DFT results

Task: estimate the RPBE result for the (001) surface plane of YIr4B4 [P4_2/nmc, #137].
Answer: adsorption energy of whole CH4 in RPBE -0.22 eV